First-principles data

Compound, Symmetry, Theory, Result
GaNi2, P63/mmc, r2SCAN, mean Bader basin volume (Ni) 11.5 Å³; mean Bader basin volume (Ga) 11.4 Å³
SnIn3Au, C2/m, r2SCAN, mean Bader basin volume (Au) 25.6 Å³; mean Bader basin volume (In) 24.9 Å³; mean Bader basin volume (Sn) 27.9 Å³
Pd4LaCaSi4, P4/mmm, r2SCAN, mean Bader basin volume (Ca) 13.2 Å³; mean Bader basin volume (La) 20.5 Å³; mean Bader basin volume (Pd) 19.7 Å³; mean Bader basin volume (Si) 16.5 Å³
PuScBr5, P21/m, r²SCAN+rVV10, mean Bader basin volume (Sc) 11.5 Å³; mean Bader basin volume (Pu) 21.8 Å³; mean Bader basin volume (Br) 32.6 Å³
Ga2Ag2GeO6, C2/m, r2SCAN, mean Bader basin volume (Ag) 21.9 Å³; mean Bader basin volume (Ga) 7.1 Å³; mean Bader basin volume (Ge) 6.2 Å³; mean Bader basin volume (O) 12.5 Å³
Ba3SnTe4, P4/mmm, r²SCAN+rVV10, mean Bader basin volume (Ba) 29.0 Å³; mean Bader basin volume (Sn) 30.8 Å³; mean Bader basin volume (Te) 51.9 Å³
Sc4PdGa3, P4/mmm, r2SCAN, mean Bader basin volume (Sc) 11.8 Å³; mean Bader basin volume (Pd) 25.5 Å³; mean Bader basin volume (Ga) 25.0 Å³
La8SiAs5, I-4, r²SCAN+rVV10, mean Bader basin volume (La) 24.2 Å³; mean Bader basin volume (Si) 33.0 Å³; mean Bader basin volume (As) 32.6 Å³
Ga2Pd4LaCa, P-6m2, r2SCAN, mean Bader basin volume (Ca) 13.7 Å³; mean Bader basin volume (La) 22.0 Å³; mean Bader basin volume (Pd) 22.2 Å³; mean Bader basin volume (Ga) 17.5 Å³
InZn3Ca2, Fmmm, r2SCAN, mean Bader basin volume (Ca) 14.7 Å³; mean Bader basin volume (Zn) 24.7 Å³; mean Bader basin volume (In) 32.5 Å³
PtU2Si2, C2/m, r2SCAN, mean Bader basin volume (U) 20.2 Å³; mean Bader basin volume (Pt) 22.5 Å³; mean Bader basin volume (Si) 16.1 Å³
MnCrMoTi, F-43m, r2SCAN, mean Bader basin volume (Ti) 9.6 Å³; mean Bader basin volume (Mo) 17.1 Å³; mean Bader basin volume (Cr) 12.8 Å³; mean Bader basin volume (Mn) 14.0 Å³